Calculated properties

WC run on silver copper oxide AgCu₇O₄ in R3̄m finished: E_form = -0.36 eV/atom